DFT results

1. SrGaGeH [P3m1], +3% biaxial strain in the (0001) plane, other dimensions held: PET-MAD-S 1.6 (machine-learned potential) energy difference ΔE with respect to the unstrained lattice 14.66 meV atom⁻¹, mean in-plane normal stress in the tension-positive convention 3.826 GPa
2. IrCu intermetallic [P4/mmm, #123]: PBE formation energy 0.27 eV atom⁻¹